{"compound": "amorphous In-Ga oxide (In:Ga = 1:1)", "system": "H atom (neighbours In at 1.80 Å (which has 4 O), In at 2.02 Å (4 O); nearest O at 2.69 and 2.76 Å) at an O vacancy holding two H (charge 0; as two H on metals; the missing O was bonded to 3 In and 1 Ga; nearest metals In at 1.9 Å, In at 2.1 Å, Ga at 2.4 Å, In at 2.5 Å and In at 3.9 Å)", "method": "r2SCAN meta-GGA", "remark": "such values missed their lab check, which had only other elements; a learned potential made the glass", "²H quadrupole coupling constant C_Q [MHz]": 0.064, "electric-field-gradient (EFG) asymmetry η": 0.24}
{"compound": "a-InGaO (In:Ga = 3:1)", "system": "H atom (neighbours In at 1.89 Å (which has 5 O), In at 1.97 Å (4 O); nearest O at 2.87 and 2.93 Å) at an O vacancy holding one H (charge +1; as H on metal; the missing O was bonded to 3 In and 1 Ga; nearest metals In at 2.1 Å, In at 2.1 Å, Ga at 2.4 Å, In at 2.6 Å and In at 3.6 Å)", "method": "r2SCAN meta-GGA", "remark": "such values missed their lab check, which had only other elements; a learned potential made the glass", "²H quadrupole coupling constant C_Q [MHz]": 0.057, "electric-field-gradient (EFG) asymmetry η": 0.23}
{"compound": "InGaZnO₄ (amorphous, low density, 5.53 g/cm³)", "system": "H atom (of a hydroxyl; nearest O at 0.968 and 2.40 Å; its O has In at 2.09 Å (which has 5 O), In at 2.18 Å (5 O)) at interstitial H (charge +1; as a hydroxyl; nearest metals In at 2.5 Å, In at 2.6 Å, Ga at 2.9 Å, In at 3.2 Å and In at 3.5 Å)", "method": "LAK on r2SCAN geometries", "remark": "such values missed their lab check, which had only other elements; a learned potential made the glass", "²H quadrupole coupling constant C_Q [MHz]": 0.295, "electric-field-gradient (EFG) asymmetry η": 0.09}
{"compound": "a-InGaO (In:Ga = 1:5)", "system": "H atom (neighbours Ga at 1.59 Å (which has 3 O), Ga at 1.96 Å (4 O); nearest O at 2.20 and 2.61 Å) at an O vacancy holding one H (charge +1; as H on metal; the missing O was bonded to 3 Ga; nearest metals Ga at 1.8 Å, Ga at 1.9 Å, Ga at 2.2 Å, Ga at 3.6 Å and Ga at 3.8 Å)", "method": "LAK on r2SCAN geometries", "remark": "such values missed their lab check, which had only other elements; a learned potential made the glass", "²H quadrupole coupling constant C_Q [MHz]": 0.077, "electric-field-gradient (EFG) asymmetry η": 0.34}
{"compound": "amorphous 1:1:4 indium-gallium-zinc oxide", "system": "H atom (of a hydroxyl; nearest O at 0.968 and 2.73 Å; its O has Zn at 2.05 Å (which has 4 O), Zn at 2.08 Å (4 O), In at 2.48 Å (5 O)) at an O vacancy holding two H (charge +2; as one H on metal and a hydroxyl; the missing O was bonded to 1 In, 1 Ga and 2 Zn; nearest metals Ga at 1.9 Å, Zn at 2.0 Å, In at 2.6 Å, Ga at 3.3 Å and Zn at 3.5 Å)", "method": "r2SCAN meta-GGA", "remark": "such values missed their lab check, which had only other elements; a learned potential made the glass; the structure isn't a minimum in HSE06", "²H quadrupole coupling constant C_Q [MHz]": 0.301, "electric-field-gradient (EFG) asymmetry η": 0.04}
{"compound": "a-InZnO (In:Zn = 1:1)", "system": "H atom (of a hydroxyl; nearest O at 1.009 and 1.64 Å; its O has In at 2.11 Å (which has 5 O), In at 2.28 Å (5 O), In at 2.36 Å (5 O)) at an O vacancy holding two H (charge +2; as one H on metal and a hydroxyl; the missing O was bonded to 3 In; nearest metals In at 1.9 Å, In at 2.3 Å, In at 2.7 Å, Zn at 3.3 Å and Zn at 3.4 Å)", "method": "HSE06 on r2SCAN geometries", "remark": "such values missed their lab check, which had only other elements; a learned potential made the glass; includes a lasting rearrangement of the glass", "²H quadrupole coupling constant C_Q [MHz]": 0.179, "electric-field-gradient (EFG) asymmetry η": 0.12}
{"compound": "a-InGaO (In:Ga = 2:1)", "system": "H atom (neighbours Ga at 1.53 Å (which has 3 O), In at 2.29 Å (6 O); nearest O at 2.57 and 2.59 Å; H at 2.00 Å) at an O vacancy holding two H (charge 0; as two H on metals; the missing O was bonded to 1 In and 2 Ga; nearest metals Ga at 2.0 Å, Ga at 2.1 Å, In at 2.4 Å, In at 2.9 Å and Ga at 3.6 Å)", "method": "HSE06 on r2SCAN geometries", "remark": "such values missed their lab check, which had only other elements; a learned potential made the glass", "²H quadrupole coupling constant C_Q [MHz]": 0.090, "electric-field-gradient (EFG) asymmetry η": 0.23}
{"compound": "amorphous In-Ga-Zn oxide (In:Ga:Zn = 2:1:3)", "system": "H atom (of a hydroxyl; nearest O at 1.039 and 1.48 Å; its O has Zn at 2.06 Å (which has 4 O), In at 2.08 Å (5 O), Zn at 2.26 Å (5 O)) at an O vacancy holding two H (charge +2; as one H on metal and a hydroxyl; the missing O was bonded to 3 In and 1 Zn; nearest metals In at 2.0 Å, Zn at 2.3 Å, In at 2.4 Å, In at 2.8 Å and Zn at 2.8 Å)", "method": "HSE06 on r2SCAN geometries", "remark": "such values missed their lab check, which had only other elements; a learned potential made the glass", "²H quadrupole coupling constant C_Q [MHz]": 0.119, "electric-field-gradient (EFG) asymmetry η": 0.14}
{"compound": "amorphous Ga-Zn oxide (Ga:Zn = 2:1)", "system": "H atom (of a hydroxyl; nearest O at 0.988 and 1.63 Å; its O has Zn at 1.85 Å (which has 4 O), Zn at 1.95 Å (3 O)) at interstitial H (charge -1; as a hydroxyl; nearest metals Zn at 2.3 Å, Ga at 2.4 Å, Ga at 2.5 Å, Zn at 2.6 Å and Ga at 3.3 Å)", "method": "LAK on r2SCAN geometries", "remark": "such values missed their lab check, which had only other elements; a learned potential made the glass; it may ionize in a larger cell; metals trap two of the electrons", "²H quadrupole coupling constant C_Q [MHz]": 0.212, "electric-field-gradient (EFG) asymmetry η": 0.06}
{"compound": "amorphous In-Ga oxide (In:Ga = 1:2)", "system": "H atom (neighbours Ga at 1.55 Å (which has 4 O); nearest O at 2.75 and 2.82 Å; H at 2.13 Å) at an O vacancy holding two H (charge +2; as one H on metal and a hydroxyl; the missing O was bonded to 2 In and 1 Ga; nearest metals Ga at 1.9 Å, In at 2.7 Å, Ga at 3.0 Å, Ga at 3.2 Å and In at 3.4 Å)", "method": "LAK on r2SCAN geometries", "remark": "such values missed their lab check, which had only other elements; a learned potential made the glass", "²H quadrupole coupling constant C_Q [MHz]": 0.078, "electric-field-gradient (EFG) asymmetry η": 0.04}
{"compound": "amorphous 1:1:2 indium-gallium-zinc oxide", "system": "H atom (of a hydroxyl; nearest O at 1.020 and 1.52 Å; its O has Zn at 1.96 Å (which has 4 O), Zn at 2.00 Å (5 O), In at 2.29 Å (6 O)) at interstitial H (charge +1; as a hydroxyl; nearest metals Zn at 2.4 Å, Zn at 2.4 Å, Zn at 2.5 Å, In at 2.7 Å and Zn at 2.8 Å)", "method": "LAK on r2SCAN geometries", "remark": "such values missed their lab check, which had only other elements; a learned potential made the glass; includes a lasting rearrangement of the glass", "²H quadrupole coupling constant C_Q [MHz]": 0.143, "electric-field-gradient (EFG) asymmetry η": 0.06}
{"compound": "amorphous In-Ga-Zn oxide (In:Ga:Zn = 1:3:6)", "system": "H atom (neighbours Ga at 1.69 Å (which has 3 O), Ga at 1.70 Å (3 O); nearest O at 2.70 and 2.78 Å) at an O vacancy holding two H (charge +2; as one H on metal and a hydroxyl; the missing O was bonded to 2 Ga and 1 Zn; nearest metals Ga at 1.8 Å, Ga at 1.9 Å, Zn at 2.6 Å, Zn at 3.2 Å and Ga at 3.4 Å)", "method": "LAK on r2SCAN geometries", "remark": "such values missed their lab check, which had only other elements; a learned potential made the glass", "²H quadrupole coupling constant C_Q [MHz]": 0.078, "electric-field-gradient (EFG) asymmetry η": 0.34}
{"compound": "a-GaZnO (Ga:Zn = 1:1)", "system": "H atom (neighbours Zn at 1.60 Å (which has 3 O), Zn at 1.82 Å (4 O); nearest O at 2.43 and 2.67 Å) at interstitial H (charge -1; as H on metal; nearest metals Zn at 1.6 Å, Zn at 1.8 Å, Ga at 2.9 Å, Zn at 3.2 Å and Zn at 3.3 Å)", "method": "HSE06 on r2SCAN geometries", "remark": "such values missed their lab check, which had only other elements; a learned potential made the glass; usually not the lowest form at this charge", "²H quadrupole coupling constant C_Q [MHz]": 0.048, "electric-field-gradient (EFG) asymmetry η": 0.72}
{"compound": "amorphous 5:1:3 indium-gallium-zinc oxide", "system": "H atom (of a hydroxyl; nearest O at 0.990 and 1.67 Å; its O has Ga at 1.87 Å (which has 4 O), In at 2.18 Å (5 O)) at interstitial H (charge +1; as a hydroxyl; nearest metals In at 2.5 Å, Ga at 2.5 Å, Zn at 2.9 Å, In at 2.9 Å and In at 3.1 Å)", "method": "HSE06 on r2SCAN geometries", "remark": "such values missed their lab check, which had only other elements; a learned potential made the glass; includes a lasting rearrangement of the glass", "²H quadrupole coupling constant C_Q [MHz]": 0.221, "electric-field-gradient (EFG) asymmetry η": 0.04}
{"compound": "amorphous 10:1:1 indium-gallium-zinc oxide", "system": "H atom (of a hydroxyl; nearest O at 1.043 and 1.42 Å; its O has In at 2.01 Å (which has 5 O), In at 2.16 Å (6 O), In at 2.49 Å (5 O)) at interstitial H (charge +1; as a hydroxyl; nearest metals In at 2.5 Å, In at 2.6 Å, In at 2.6 Å, In at 2.7 Å and In at 3.2 Å)", "method": "r2SCAN meta-GGA", "remark": "such values missed their lab check, which had only other elements; a learned potential made the glass", "²H quadrupole coupling constant C_Q [MHz]": 0.113, "electric-field-gradient (EFG) asymmetry η": 0.09}
{"compound": "a-GaZnO (Ga:Zn = 1:5)", "system": "H atom (neighbours Ga at 1.58 Å (which has 3 O), Zn at 2.10 Å (2 O); nearest O at 2.77 and 2.77 Å) at an O vacancy holding two H (charge 0; as two H on metals; the missing O was bonded to 1 Ga and 3 Zn; nearest metals Zn at 1.6 Å, Ga at 2.0 Å, Zn at 2.2 Å, Zn at 2.3 Å and Ga at 3.3 Å)", "method": "r2SCAN meta-GGA", "remark": "such values missed their lab check, which had only other elements; a learned potential made the glass", "²H quadrupole coupling constant C_Q [MHz]": 0.067, "electric-field-gradient (EFG) asymmetry η": 0.23}